Computed values

LDA gives SrCa₂MgO₄ (space group Cmmm, orthorhombic) (remark: doubtful: it includes the strain energy of another functional's geometry) a mixing enthalpy with respect to Cmmm Ca₃MgO₄ and Cmmm Sr₃MgO₄ of -4.717 meV/atom.